Computed values

Compound  Functional  Ru-N distance (new bond, first product) [angstrom]  Mayer bond order (MBO) of the newly formed Ru–N bond in the first product  Hirshfeld partial charge on the Ru atom of the first product [e]  r(H–Cl) for the bond formed in the second product [angstrom]  MBO of the newly formed H–Cl bond in product 2
gas-phase proton-transfer reaction RuCl2(CO)3 + N2H4 → Ru(NH2NH)Cl(CO)3 + HCl  ωB97X-D3(BJ)  2.06  1.30  0.33  1.28  0.99